[DFT-r2SCAN] 4H-SiC (P63mc), H on C's site, 4H polytype, quasi-cubic (k) C site, charge +1, H relaxed off the site: H–Si distance (3rd to 4th nearest Si among the neighbors of H and of its initial site) = 2.63 Å, H–Si stretching force constant for the 3rd to 4th nearest Si among the neighbors of H and of its initial site = 0.8 eV/Å²
[DFT-PBEsol] β-Si3N4 (P63/m), H on N's site, 2c (on the threefold axis) N site, neutral, H relaxed off the site (remark: its small supercell probably lowers the symmetry): minimum hydrogen–silicon separation within the combined coordination environment of H and its starting site = 1.44 Å, 2nd shortest H–Si distance, counting neighbors of H and of its unrelaxed position = 2.03 Å, d(H–Si) for the 3rd closest Si neighboring H or its starting site = 2.12 Å, minimum hydrogen–nitrogen separation within the combined coordination environment of H and its starting site = 2.42 Å, hydrogen–nitrogen separation (2nd–3rd closest N atoms neighbouring H or its initial position) = 2.51 Å
[DFT-HSE06] zinc-blende Ge₀.₅Si₀.₅ (F-43m), H at an interstitial site, ordered model, charge -1 (remark: from a small supercell, whose images affect the defect strongly): minimum hydrogen–silicon separation r_min = 1.62 Å, spring constant for stretching between hydrogen and the closest silicon atom = 4.9 eV/Å², d(H–Si) for the 2nd–4th nearest Si atoms = 2.52 Å, k_stretch(H–Si) for the 2nd–4th closest Si atoms to H = -0.5 eV/Å², hydrogen–germanium distance for the 3 closest germanium neighbors = 2.69 Å, force constant k of the H–Ge stretch (3 nearest Ge atoms) = 1.0 eV/Å²